Calculated properties

We ran PBE+D3(BJ) on ordered Hf0.5Zr0.5SSe (space group P3m1) and found that its volume is 23 Å³ per atom.

When La2AlRuS6 (space group P4/mmm) is calculated with MACE-MPA-0 (machine-learned potential), the volume is 21 Å³ per atom.